{"compound": "amorphous InGaZnO4 with a low mass density of 4.75 g cm⁻³", "system": "O atom (neighbours Zn at 1.85 Å (which has 3 O), Zn at 1.93 Å (4 O), In at 2.04 Å (4 O); 2.91 Å from the defect) at an O vacancy (charge 0; the missing O was bonded to 1 In and 1 Ga; nearest metals In at 1.6 Å, Ga at 1.6 Å, In at 3.2 Å, Zn at 3.6 Å and Ga at 3.8 Å), broadening width 1 eV, energies corrected to reproduce the experimental peak in ZnO", "method": "r2SCAN with a full core hole", "remark": "such values missed their lab check; a learned potential made the glass", "onset of the O K-edge absorption (where the cross-section reaches 0.25 Mb) [eV]": 531.97, "centroid of the O K-edge absorption (over 528 to 548 eV) [eV]": 538.35, "peak energy of the O K-edge absorption (1st of 3 peaks) [eV]": 534.2, "peak energy of the O K-edge absorption (2nd of 3 peaks) [eV]": 537.5, "peak energy of the O K-edge absorption (3rd of 3 peaks) [eV]": 543.5}
{"compound": "indium gallium oxide (amorphous, 1 In per 5 Ga)", "system": "O atom (neighbours Ga at 1.85 Å (which has 4 O), Ga at 1.92 Å (5 O), Ga at 1.94 Å (4 O)), melt-quench model no. 2, without defects, 1 eV smearing, energy calibration from the experimental ZnO peak position", "method": "LAK with a full core hole on r2SCAN geometries", "remark": "such values missed their lab check; a learned potential made the glass", "onset of the O K-edge absorption (where the cross-section reaches 0.25 Mb) [eV]": 532.85, "centroid of the O K-edge absorption (over 528 to 548 eV) [eV]": 539.09, "peak energy of the O K-edge absorption (1st of 3 peaks) [eV]": 534.5, "peak energy of the O K-edge absorption (2nd of 3 peaks) [eV]": 542.9, "peak energy of the O K-edge absorption (3rd of 3 peaks) [eV]": 545.5}
{"compound": "indium zinc oxide (amorphous, 5 In per 1 Zn)", "system": "O atom (of a hydroxyl; neighbours Zn at 2.02 Å (which has 4 O), In at 2.18 Å (6 O), In at 2.37 Å (6 O); H at 0.992 Å; 0.99 Å from the defect) at interstitial H (charge +1; as a hydroxyl; nearest metals Zn at 2.4 Å, In at 2.6 Å, In at 2.7 Å, In at 3.0 Å and In at 3.1 Å), broadening width 1 eV, energies corrected to reproduce the experimental peak in ZnO", "method": "LAK with a full core hole on r2SCAN geometries", "remark": "such values missed their lab check; a learned potential made the glass", "onset of the O K-edge absorption (where the cross-section reaches 0.25 Mb) [eV]": 533.35, "centroid of the O K-edge absorption (over 528 to 548 eV) [eV]": 539.33, "peak energy of the O K-edge absorption (1st of 2 peaks) [eV]": 536.1, "peak energy of the O K-edge absorption (2nd of 2 peaks) [eV]": 537.9}
{"compound": "amorphous In-Ga oxide (In:Ga = 1:2)", "system": "O atom (neighbours Ga at 1.85 Å (which has 4 O), Ga at 1.92 Å (4 O), In at 2.11 Å (5 O); 2.26 Å from the defect) at an O vacancy (charge +2; the missing O was bonded to 1 In and 2 Ga; nearest metals Ga at 2.0 Å, Ga at 2.3 Å, In at 2.5 Å, Ga at 2.9 Å and Ga at 3.1 Å), 1 eV broadening, energy scale calibrated to ZnO's measured peak", "method": "r2SCAN with a full core hole", "remark": "such values missed their lab check; a learned potential made the glass", "onset of the O K-edge absorption (where the cross-section reaches 0.25 Mb) [eV]": 532.42, "centroid of the O K-edge absorption (over 528 to 548 eV) [eV]": 538.48, "peak energy of the O K-edge absorption (1st of 4 peaks) [eV]": 533.9, "peak energy of the O K-edge absorption (2nd of 4 peaks) [eV]": 535.5, "peak energy of the O K-edge absorption (3rd of 4 peaks) [eV]": 538.5, "peak energy of the O K-edge absorption (4th of 4 peaks) [eV]": 545.7}
{"compound": "gallium zinc oxide (amorphous, 1 Ga per 1 Zn)", "system": "O atom (neighbours Zn at 1.90 Å (which has 4 O), Zn at 1.91 Å (4 O), Zn at 1.93 Å (4 O)), melt-quench model no. 6, without defects, 1 eV smearing, energy calibration from the experimental ZnO peak position", "method": "LAK with a full core hole on r2SCAN geometries", "remark": "such values missed their lab check; a learned potential made the glass", "onset of the O K-edge absorption (where the cross-section reaches 0.25 Mb) [eV]": 531.60, "centroid of the O K-edge absorption (over 528 to 548 eV) [eV]": 538.51, "peak energy of the O K-edge absorption (1st of 5 peaks) [eV]": 533.6, "peak energy of the O K-edge absorption (2nd of 5 peaks) [eV]": 537.0, "peak energy of the O K-edge absorption (3rd of 5 peaks) [eV]": 539.8, "peak energy of the O K-edge absorption (4th of 5 peaks) [eV]": 542.9}
{"compound": "amorphous In-Ga-Zn-O (In:Ga:Zn = 2:1:3)", "system": "O atom (neighbours Ga at 1.81 Å (which has 4 O), Zn at 2.01 Å (4 O), Zn at 2.09 Å (4 O), Zn at 2.13 Å (5 O)), melt-quench model no. 5, without defects, 1 eV smearing, energy calibration from the experimental ZnO peak position", "method": "LAK with a full core hole on r2SCAN geometries", "remark": "such values missed their lab check; a learned potential made the glass", "onset of the O K-edge absorption (where the cross-section reaches 0.25 Mb) [eV]": 532.06, "centroid of the O K-edge absorption (over 528 to 548 eV) [eV]": 538.42, "peak energy of the O K-edge absorption (1st of 3 peaks) [eV]": 534.3, "peak energy of the O K-edge absorption (2nd of 3 peaks) [eV]": 536.0, "peak energy of the O K-edge absorption (3rd of 3 peaks) [eV]": 537.9}
{"compound": "amorphous In-Ga-Zn-O (In:Ga:Zn = 2:3:1)", "system": "O atom (neighbours Ga at 1.83 Å (which has 4 O), Ga at 1.87 Å (4 O), In at 2.00 Å (5 O)), melt-quench model no. 4, without defects, 1 eV smearing, energy calibration from the experimental ZnO peak position", "method": "LAK with a full core hole on r2SCAN geometries", "remark": "such values missed their lab check; a learned potential made the glass", "onset of the O K-edge absorption (where the cross-section reaches 0.25 Mb) [eV]": 532.64, "centroid of the O K-edge absorption (over 528 to 548 eV) [eV]": 538.85, "peak energy of the O K-edge absorption (1st of 4 peaks) [eV]": 535.1, "peak energy of the O K-edge absorption (2nd of 4 peaks) [eV]": 536.3, "peak energy of the O K-edge absorption (3rd of 4 peaks) [eV]": 540.3, "peak energy of the O K-edge absorption (4th of 4 peaks) [eV]": 543.9}
{"compound": "amorphous In-Ga-Zn-O (In:Ga:Zn = 3:2:1)", "system": "O atom (neighbours In at 2.18 Å (which has 5 O), In at 2.26 Å (6 O), In at 2.28 Å (6 O), In at 2.32 Å (5 O); 2.53 Å from the defect) at an O vacancy (charge +2; the missing O was bonded to 4 In; nearest metals In at 2.3 Å, In at 2.4 Å, In at 2.6 Å, In at 2.7 Å and Ga at 3.3 Å), broadening width 1 eV, energies corrected to reproduce the experimental peak in ZnO", "method": "r2SCAN with a full core hole", "remark": "such values missed their lab check; a learned potential made the glass; the structure isn't a minimum in HSE06", "onset of the O K-edge absorption (where the cross-section reaches 0.25 Mb) [eV]": 531.01, "centroid of the O K-edge absorption (over 528 to 548 eV) [eV]": 538.09, "peak energy of the O K-edge absorption (1st of 3 peaks) [eV]": 532.3, "peak energy of the O K-edge absorption (2nd of 3 peaks) [eV]": 536.3, "peak energy of the O K-edge absorption (3rd of 3 peaks) [eV]": 538.3}